Calculated properties

amorphous form of InGaZnO₄, O atom (of a hydroxyl; neighbours Zn at 1.94 Å (which has 4 O), In at 2.09 Å (5 O); H at 0.972 Å; 0.97 Å from the defect) at interstitial H (charge +1; as a hydroxyl; nearest metals In at 2.6 Å, Ga at 2.7 Å, Zn at 2.7 Å, Zn at 2.8 Å and Ga at 3.0 Å)
functional: LAK on r2SCAN geometries
remark: such values missed their lab check; a learned potential made the glass
¹⁷O quadrupole coupling constant (C_Q): -6.47 MHz
asymmetry parameter η of the electric field gradient tensor: 0.61